Calculated properties

crystal & case & method & shortest bond from adsorbate I to surface Ta [Å] & shortest bond from adsorbate Si to surface Ta [Å] & shortest bond from adsorbate H to surface Ta [Å] \\
\hline
SiH₂I₂ on clean Ta(110) & coverage 0.81 per nm², reacted: split into SiH (on Ta), H (on Ta) and 2 × I (on Ta), 1 Si-H and 2 I-Si bonds opened & r2SCAN+rVV10 & 2.84 & 2.50 & 1.99 \\